Formula; Symmetry; Case; experiment; Method; Ionization potential [eV]
NiTa2F12; P-1, No. 2; two-dimensional crystal, number of layers: 2; -; rVV10; 8.28
InAl3As3Sb(010); Cm, No. 8; 10.4 Å thin film; -; vdW-DF-cx; 5.22
HfSnO4(001); P2/c, No. 13; 10.5 Å thin film; -; HISS; 8.49
magnesium monoxide(11-20); P63mc, No. 186; 8.1 Å thin film; MgO (Fm-3m): ionisation energy 6.7 eV (MIES); DFT-r2SCAN; 5.73